Calculated properties

DFT-PBEsol gives KLaSn2O6 (P4/mmm) a formation energy per atom of -2.2 eV per atom.
DD-r2SCANH predicts that CsRbCa2Sb2 (P4mm) (in the CsRbCa2Bi2 lattice) has a calculated Eg of 2.5 eV.